Within r2SCAN meta-GGA, a Ga atom (bonded to 4 O; 2.75 Å from the defect) at interstitial H (charge +1; as a hydroxyl; nearest metals Ga at 2.4 Å, Ga at 2.5 Å, Ga at 2.7 Å, Ga at 2.7 Å and In at 3.5 Å) in amorphous In-Ga-O with In:Ga = 1:5 (remark: not checked against measurements; a learned potential made the glass; includes a lasting rearrangement of the glass; without the cell's charged background, about 0.2 eV higher per unit of positive charge; with the core hole its sign may differ) is found to have an initial-state ΔBE(Ga 1s) vs. the Ga mean in the defect-free film of -0.52 eV and a defect-induced initial-state shift in the Ga 1s binding energy of the same atom of 0.14 eV.